- Ba3Ti14N21 [P3]: DFT (r2SCAN) shear modulus 51 GPa, Young's modulus 138 GPa
- Au2Al3O6 [No. 189], (11-21) slab: DFT (r2SCAN) surface energy 1.10 J/m2
- Nb3WIr2Pt6 [Pmm2], (010) surface: DFT (r2SCAN) surface energy 2.43 J/m2
- Cs2Ba2Ca3H8S2 [No. 139]: hybrid DFT (HSE06) calculated least direct gap 3.53 eV, calculated band gap with spin-orbit coupling 3.45 eV